Within r2SCAN+rVV10, KTh₂Se₆ (Immm, No. 71) is found to have a DOS at E_F of 0.080 per eV per atom.

Zr₆IrAl₂ (P6̄2m, No. 189) was studied in r2SCAN, where its DOS at E_F equals 1.14 per eV per atom.

Within r2SCAN, Y4CuAg3 (P4/mmm) is found to have a DOS at E_F of 0.55 per eV per atom.

Within r2SCAN, SrMg₂Ni₉ (R3̄m, No. 166) is found to have a DOS at E_F of 0.78 per eV per atom.

Within r2SCAN, Ti₂Ta₄Ga₃C₃ (C2/c, No. 15) is found to have a DOS at E_F of 0.29 per eV per atom.

Within r2SCAN, CaPt₄Zn₈ (I4/mmm, No. 139) is found to have a DOS at E_F of 0.33 per eV per atom.

CaY₂Ga₂ (P4/mbm, No. 127) was studied in r2SCAN, where its DOS at E_F equals 0.59 per eV per atom.

Within r2SCAN, BaMgPt2Sn (I-4m2) is found to have a DOS at E_F of 0.50 per eV per atom.

LaPdAg (P-62m) was studied in r2SCAN, where its DOS at E_F equals 0.53 per eV per atom.

MoNiGa (Imma) was studied in r2SCAN, where its DOS at E_F equals 0.55 per eV per atom.

Ag₃Cu₄F₁₂ (C2/m, No. 12) was studied in r2SCAN+U, where its DOS at E_F equals 0.57 per eV per atom.

ScMg₂Sn (P4/mmm, No. 123) was studied in r2SCAN, where its DOS at E_F equals 0.35 per eV per atom.

Within r2SCAN, MgZn₆Al₂ (Immm, No. 71) is found to have a DOS at E_F of 0.28 per eV per atom.

Mg2Al3Sn (R-3m) was studied in r2SCAN, where its DOS at E_F equals 0.42 per eV per atom.

Within r2SCAN, ZnIn₂Ga₈ (P4/mmm, No. 123) is found to have a DOS at E_F of 0.37 per eV per atom.

WMnPt4 (P4/mmm) was studied in r2SCAN, where its DOS at E_F equals 0.50 per eV per atom.